Calculated properties

Q: What does r²SCAN+rVV10 and r²SCAN give for the barium calcium zinc phosphide BaCaZnP2 (space group Cmc2_1, orthorhombic)?
A: The largest squared electromechanical coupling factor for thickness-shear vibration is 14.6 %, the largest effective e31 of a substrate-clamped film is 1.26 C m⁻² and the highest piezoelectric harvester figure of merit is 9.3 GPa.

Q: What does r2SCAN give for Ag2HgGeS4 (space group I-42m, tetragonal)?
A: The largest squared electromechanical coupling factor for thickness-shear vibration is 5.5 %, the largest effective e31 of a substrate-clamped film is 0.46 C m⁻² and the highest piezoelectric harvester figure of merit is 1.7 GPa.

Task: estimate the r²SCAN+rVV10 and r²SCAN result for NO3Br (space group P2_12_12_1, orthorhombic).
Answer: largest squared electromechanical coupling factor for thickness-shear vibration 1.0 %, largest effective e31 of a substrate-clamped film 0.23 C m⁻² and highest piezoelectric harvester figure of merit 0.18 GPa

Q: What does r²SCAN+U and HSE06 give for CoMnCr2O6 (space group R3)?
A: The largest squared electromechanical coupling factor for thickness-shear vibration is 0.7 %, the largest effective e31 of a substrate-clamped film is 0.43 C m⁻² and the highest piezoelectric harvester figure of merit is 1.8 GPa.

Task: estimate the r2SCAN result for the gallium aluminum nitride Ga3AlN4 (space group P-43m, cubic).
Answer: largest squared electromechanical coupling factor for thickness-shear vibration 1.1 %, largest effective e31 of a substrate-clamped film 0.40 C m⁻² and highest piezoelectric harvester figure of merit 1.9 GPa

Q: What does r²SCAN+rVV10 and r²SCAN give for BaAg2SiSe2S2 (space group C2, monoclinic)?
A: The largest squared electromechanical coupling factor for thickness-shear vibration is 1.5 %, the largest effective e31 of a substrate-clamped film is 0.25 C m⁻² and the highest piezoelectric harvester figure of merit is 0.58 GPa.

Task: estimate the r²SCAN+rVV10 and r²SCAN result for the silver cadmium indium sulfide AgCdInS3 (space group Cm, monoclinic).
Answer: largest squared electromechanical coupling factor for thickness-shear vibration 8.5 %, largest effective e31 of a substrate-clamped film 0.47 C m⁻² and highest piezoelectric harvester figure of merit 2.6 GPa

Task: estimate the r²SCAN+rVV10 and r²SCAN result for NaH6TeO6F (space group R3, rhombohedral).
Answer: largest squared electromechanical coupling factor for thickness-shear vibration 1.4 %, largest effective e31 of a substrate-clamped film 0.25 C m⁻² and highest piezoelectric harvester figure of merit 1.1 GPa

Q: What does r2SCAN give for SrZrTeO6 (space group P312, trigonal)?
A: The largest squared electromechanical coupling factor for thickness-shear vibration is 0.8 %, the largest effective e31 of a substrate-clamped film is 0.32 C m⁻² and the highest piezoelectric harvester figure of merit is 0.97 GPa.

Q: What does r2SCAN give for RbZn2(BO3)Cl2 (space group R32, rhombohedral)?
A: The largest squared electromechanical coupling factor for thickness-shear vibration is 1.4 %, the largest effective e31 of a substrate-clamped film is 0.18 C m⁻² and the highest piezoelectric harvester figure of merit is 0.77 GPa.

Task: estimate the r2SCAN result for beta-GaO(OH) (space group Pmn21).
Answer: largest squared electromechanical coupling factor for thickness-shear vibration 7.5 %, largest effective e31 of a substrate-clamped film 1.09 C m⁻² and highest piezoelectric harvester figure of merit 13.0 GPa

Task: estimate the r2SCAN result for intermetallic Zr2RuPdBi2 (space group I-42d, tetragonal).
Answer: largest squared electromechanical coupling factor for thickness-shear vibration 4.0 %, largest effective e31 of a substrate-clamped film 0.96 C m⁻² and highest piezoelectric harvester figure of merit 3.6 GPa

Q: What does r²SCAN+rVV10 and HSE06 give for the magnesium manganese selenide MgMnSe2 (space group P-4m2, tetragonal)?
A: The largest squared electromechanical coupling factor for thickness-shear vibration is 2.7 %, the largest effective e31 of a substrate-clamped film is 0.22 C m⁻² and the highest piezoelectric harvester figure of merit is 0.72 GPa.

Task: estimate the r²SCAN+rVV10 and r²SCAN result for SrGe3Se4 (space group Pm, monoclinic).
Answer: largest squared electromechanical coupling factor for thickness-shear vibration 4.1 %, largest effective e31 of a substrate-clamped film 0.62 C m⁻² and highest piezoelectric harvester figure of merit 1.7 GPa

Task: estimate the r2SCAN result for paralstonite BaCa(CO3)2.
Answer: largest squared electromechanical coupling factor for thickness-shear vibration 0.0 %, largest effective e31 of a substrate-clamped film 0.04 C m⁻² and highest piezoelectric harvester figure of merit 0 GPa

Task: estimate the r2SCAN result for AgMgAsO4 (space group I-4, tetragonal).
Answer: largest squared electromechanical coupling factor for thickness-shear vibration 5.0 %, largest effective e31 of a substrate-clamped film 0.32 C m⁻² and highest piezoelectric harvester figure of merit 1.8 GPa

Q: What does r²SCAN+rVV10 and r²SCAN give for CdAs2 (space group I4122)?
A: The largest squared electromechanical coupling factor for thickness-shear vibration is 0.4 %, the largest effective e31 of a substrate-clamped film is 0.22 C m⁻² and the highest piezoelectric harvester figure of merit is 0.3 GPa.

Q: What does r2SCAN give for BiPdSbO6 (space group P312, trigonal)?
A: The largest squared electromechanical coupling factor for thickness-shear vibration is 3.4 %, the largest effective e31 of a substrate-clamped film is 1.00 C m⁻² and the highest piezoelectric harvester figure of merit is 5.7 GPa.

Q: What does r2SCAN give for Ag2CdGeS4 (space group I-42m)?
A: The largest squared electromechanical coupling factor for thickness-shear vibration is 5.3 %, the largest effective e31 of a substrate-clamped film is 0.38 C m⁻² and the highest piezoelectric harvester figure of merit is 1.6 GPa.

Task: estimate the r²SCAN+U and HSE06 result for RbFe(HPO3)2 (space group P6_3mc, hexagonal).
Answer: largest squared electromechanical coupling factor for thickness-shear vibration 2.6 %, largest effective e31 of a substrate-clamped film 0.14 C m⁻² and highest piezoelectric harvester figure of merit 0.42 GPa

Q: What does r2SCAN give for the magnesium zinc sulfide MgZnS2 (space group Pmn2_1, orthorhombic)?
A: The largest squared electromechanical coupling factor for thickness-shear vibration is 3.7 %, the largest effective e31 of a substrate-clamped film is 0.40 C m⁻² and the highest piezoelectric harvester figure of merit is 2.3 GPa.

Task: estimate the r2SCAN result for Hf2ON2 (space group P1, triclinic).
Answer: largest squared electromechanical coupling factor for thickness-shear vibration 0.2 %, largest effective e31 of a substrate-clamped film 0.29 C m⁻² and highest piezoelectric harvester figure of merit 0.37 GPa

Q: What does r²SCAN+rVV10 and r²SCAN give for Bi2TeS2 (space group R3m, rhombohedral)?
A: The largest squared electromechanical coupling factor for thickness-shear vibration is 3.0 %, the largest effective e31 of a substrate-clamped film is 0.82 C m⁻² and the highest piezoelectric harvester figure of merit is 0.9 GPa.

Task: estimate the r2SCAN result for the yttrium copper gold oxide Y2CuAuO4 (space group P-6m2, hexagonal).
Answer: largest squared electromechanical coupling factor for thickness-shear vibration 0.1 %, largest effective e31 of a substrate-clamped film 0.08 C m⁻² and highest piezoelectric harvester figure of merit 0.06 GPa

Q: What does r2SCAN give for the strontium calcium tungsten oxide SrCa2WO6 (space group R3, rhombohedral)?
A: The largest squared electromechanical coupling factor for thickness-shear vibration is 5.3 %, the largest effective e31 of a substrate-clamped film is 0.41 C m⁻² and the highest piezoelectric harvester figure of merit is 1.3 GPa.

Task: estimate the r2SCAN result for defect chalcopyrite HgGa2S4 (space group I-4, tetragonal).
Answer: largest squared electromechanical coupling factor for thickness-shear vibration 3.8 %, largest effective e31 of a substrate-clamped film 0.38 C m⁻² and highest piezoelectric harvester figure of merit 1.4 GPa

Task: estimate the r²SCAN+rVV10 and r²SCAN result for the silver cadmium aluminum selenide AgCd2AlSe4 (space group I-42m, tetragonal).
Answer: largest squared electromechanical coupling factor for thickness-shear vibration 4.3 %, largest effective e31 of a substrate-clamped film 0.31 C m⁻² and highest piezoelectric harvester figure of merit 1.2 GPa

Task: estimate the r²SCAN+U and HSE06 result for CrGeMoO6 (space group P42nm).
Answer: largest squared electromechanical coupling factor for thickness-shear vibration 0.5 %, largest effective e31 of a substrate-clamped film 0.49 C m⁻² and highest piezoelectric harvester figure of merit 1.4 GPa

Task: estimate the r2SCAN result for KCd(NO2)3 (space group R3, rhombohedral).
Answer: largest squared electromechanical coupling factor for thickness-shear vibration 6.9 %, largest effective e31 of a substrate-clamped film 0.35 C m⁻² and highest piezoelectric harvester figure of merit 1.7 GPa

Task: estimate the r2SCAN result for the indium tin sulfide In4SnS8 (space group R3m, rhombohedral).
Answer: largest squared electromechanical coupling factor for thickness-shear vibration 0.6 %, largest effective e31 of a substrate-clamped film 0.19 C m⁻² and highest piezoelectric harvester figure of merit 0.32 GPa

Task: estimate the r2SCAN result for the magnesium indium gallium oxide Mg3InGaO6 (space group R3m, rhombohedral).
Answer: largest squared electromechanical coupling factor for thickness-shear vibration 1.4 %, largest effective e31 of a substrate-clamped film 0.32 C m⁻² and highest piezoelectric harvester figure of merit 1.2 GPa

Q: What does r²SCAN+rVV10 and r²SCAN give for Ba5OSe4 (space group I4, tetragonal)?
A: The largest squared electromechanical coupling factor for thickness-shear vibration is 0.4 %, the largest effective e31 of a substrate-clamped film is 0.13 C m⁻² and the highest piezoelectric harvester figure of merit is 0.13 GPa.